Formula & Symmetry & Functional & Result \\
\hline
Cs2Pt3USe6 & Fmmm & r2SCAN+rVV10 & ⟨q$_{Bader}$⟩(Cs) 0.81 e; ⟨q$_{Bader}$⟩(Pt) -0.07 e; ⟨q$_{Bader}$⟩(U) 1.96 e; ⟨q$_{Bader}$⟩(Se) -0.56 e \\
monoclinic Sr$_2$ScMoO$_6$ & C2/m & r2SCAN+U & ⟨q$_{Bader}$⟩(Sr) 1.63 e; ⟨q$_{Bader}$⟩(Sc) 2.09 e; ⟨q$_{Bader}$⟩(Mo) 2.66 e; ⟨q$_{Bader}$⟩(O) -1.33 e \\
tetragonal LaAu$_2$Ge$_2$ & I4/mmm & r2SCAN & ⟨q$_{Bader}$⟩(La) 1.62 e; ⟨q$_{Bader}$⟩(Au) -0.70 e; ⟨q$_{Bader}$⟩(Ge) -0.11 e \\
triclinic C$_7$H$_{13}$N$_5$ & P-1 & r2SCAN+rVV10 & ⟨q$_{Bader}$⟩(C) 0.26 e; ⟨q$_{Bader}$⟩(H) 0.09 e; ⟨q$_{Bader}$⟩(N) -0.59 e \\